First-principles data

Li2Sn(OH)6·2H2O (P21/c) by r2SCAN+rVV10 → hole band mass in a direction inclined at 5° to [001] 6.7 m_e, hole effective mass mh* at 5° from the (100) normal 28 m_e, hole effective mass along b 30 m_e
Sr2CaP2 (Cmc21) by r2SCAN+rVV10 → mh* along a 0.30 m_e, m*h,∥c 1.7 m_e, hole effective mass along b 2.6 m_e
monoclinic SrBi₂O₄ (C2/m) by r2SCAN+rVV10 → hole eff. mass (33° from a) 1.1 m_e, hole effective mass along b 2.4 m_e, hole mass 33° off the ab-plane normal 24 m_e
orthorhombic DyYS₂Br₂ (Pmm2) by r2SCAN+rVV10 → hole effective mass along b 0.24 m_e, mh* along a 1.0 m_e, m*h,∥c 18 m_e
C12H9InO6 (Pmc21) by r2SCAN+rVV10 → hole effective mass along b 1.1 m_e, m*h,∥c 2.2 m_e
rhombohedral Li₄HoSc₃Se₈ (R-3m) by DFT-r2SCAN → hole effective mass in the ab plane 0.54 m_e, m*h,∥c 1.3 m_e
CuMgPdO4 (Imma) by DFT-r2SCAN → m*h,∥c 3.0 m_e, hole effective mass along b 8.0 m_e, mh* along a 9.3 m_e
tetragonal Rb₂ZrBr₄Cl₂ (I4/mmm) by r2SCAN+rVV10 → hole effective mass in the ab plane 0.83 m_e
triclinic C₉H₁₁Cl₃N₂O₅ (P-1) by r2SCAN+rVV10 → hole eff. mass (2° from a) 2.0 m_e, hole mass 13° off the ab-plane normal 14 m_e
tetragonal Y₂Hf₂O₅Se₂ (I4/mmm) by DFT-r2SCAN → hole effective mass in the ab plane 0.49 m_e
monoclinic C₈H₁₅B₉O₂Ru (P2₁) by r2SCAN+rVV10 → hole effective mass along b 10 m_e
orthorhombic Cs₂GaTiBr₆ (Immm) by r2SCAN+U+rVV10 → mh* along a 4.9 m_e, m*h,∥c 5.3 m_e, hole effective mass along b 7.2 m_e
monoclinic Ca₁₀VO₄(PO₄)₅F₂ (Pm) by DFT-r2SCAN → hole effective mass along b 11 m_e, hole effective mass mh* at 9° from the (100) normal 30 m_e
monoclinic Nd₂HgO₄ (C2/m) by DFT-r2SCAN → hole eff. mass (3° from a) 2.9 m_e, hole effective mass along b 4.9 m_e, hole mass 3° off the ab-plane normal 9.5 m_e
weberite-type Na₂MgCrF₇ by r2SCAN+U → hole effective mass along b 9.8 m_e, m*h,∥c 17 m_e, mh* along a 18 m_e
α-BiB₃O₆ by DFT-r2SCAN → hole eff. mass (3° from a) 1.4 m_e, hole effective mass along b 2.0 m_e, hole mass 3° off the ab-plane normal 22 m_e
tetragonal MgGaTiO₄ (P4₁22) by r2SCAN+U → hole effective mass in the ab plane 12 m_e, m*h,∥c 2.4 m_e
Ba3Te2O9 (R-3c) by DFT-r2SCAN → hole effective mass in the ab plane 2.9 m_e, m*h,∥c 2.6 m_e
briartite (Cu₂FeGeS₄) by DFT-r2SCAN → hole effective mass in the ab plane 2.5 m_e, m*h,∥c 2.9 m_e
hexagonal Zn₄InGaO₇ (P6₃/mmc) by DFT-r2SCAN → hole effective mass in the ab plane 1.6 m_e
monoclinic K₂CrTe₃O₁₂ (C2/m) by DFT-r2SCAN → hole eff. mass (2° from a) 3.3 m_e, hole effective mass along b 3.3 m_e
monoclinic CaCdI₄ (C2/m) by r2SCAN+rVV10 → effective mass of holes normal to the (100) plane 0.68 m_e, hole effective mass along b 3.4 m_e, m*h,∥c 3.8 m_e
C10H8F3NO3S (P21) by r2SCAN+rVV10 → hole effective mass along [10−1] 9.7 m_e, hole effective mass along b 13 m_e, hole effective mass mh* at 6° to the [101] axis 20 m_e
triclinic C₁₃H₆CrO₅ (P-1) by r2SCAN+rVV10 → hole mass 18° off the ab-plane normal 22 m_e